Calculated properties

Crystal & Symmetry & Case & Theory & Bulk elastic modulus [GPa] \\
\hline
As1 B4 N1 P2 & Pm, No. 6 & - & PET-OMAD-S (machine-learned potential) & 177 \\
Ge2 In1 Te3 & Immm, No. 71 & - & PET-OMat-S (machine-learned potential) & 49 \\
ordered Cs$_{2.5}$K$_{0.5}$Sb & P$\bar{6}$m2, No. 187 & - & SevenNet-0 (machine-learned potential) & 10 \\
ordered CaS$_{0.5}$Se$_{0.5}$ & I$\bar{4}$2d, No. 122 & - & PBEsol & 38 \\
Mo3 Nb1 Zr2 & R$\bar{3}$m, No. 166 & - & PBEsol & 187 \\
Hf2MnRh & P4/mmm & - & PET-OMat-S (machine-learned potential) & 173 \\
Ga2 In2 Se1 Te3 & R3m, No. 160 & - & SevenNet-l3i5 (machine-learned potential) & 41 \\
Al1 Co1 Mg2 & P6$_3$/mmc, No. 194 & - & HSE06 & 79 \\
Ba1 Ir2 Tl5 & Immm, No. 71 & - & MACE-MPA-0 (machine-learned potential) & 47 \\
Bi2 Ga1 In2 P1 & I$\bar{4}$m2, No. 119 & on the lattice of In2GaPSb2 & LDA & 65 \\
CaSnS3 & Cmcm & on the lattice of SrSnS3 & PET-MAD-S 1.6 (machine-learned potential) & 48 \\
MnP-type WP & Pnma & - & HSE06 & 249 \\